First-principles data

At the r2SCAN level, Ag21Hg3Si7BO32 (R3, no. 146) shows a mean atomic volume of 13.1 Å³/atom. According to r2SCAN, Ba5LaTh25P32 (P2/m, no. 10) has a mean atomic volume of 27.4 Å³/atom. At the r2SCAN level, Mg4SnGe11Se24 (P312, no. 149) shows a mean atomic volume of 25.2 Å³/atom. According to r2SCAN+U, Sm2NiMnO6 (P21/c) has a mean atomic volume of 11.2 Å³/atom. According to r2SCAN, BiZn2O2(PO4) (Pnma, no. 62) has a mean atomic volume of 12.3 Å³/atom. At the r2SCAN level, Bi10Cu11Sb2S23 (Pm) shows a mean atomic volume of 22.7 Å³/atom. According to r2SCAN, Cs2Mg2Mo3O12 (P213) has a mean atomic volume of 16.9 Å³/atom. At the r2SCAN level, KNa2CuAgAuAs2 (P-1) shows a mean atomic volume of 22.7 Å³/atom. At the r2SCAN level, TiNiZn2 (F-43m, no. 216) shows a mean atomic volume of 13.1 Å³/atom. At the r2SCAN level, BaCu2SiTe4 (P3_121, no. 152) shows a mean atomic volume of 30.2 Å³/atom. At the r2SCAN level, InGaAs2 (Pna21) shows a mean atomic volume of 25.5 Å³/atom. At the HSE06 level, BaSrAl2Ge2N6 (Pmc2_1, no. 26) shows a mean atomic volume of 13.4 Å³/atom.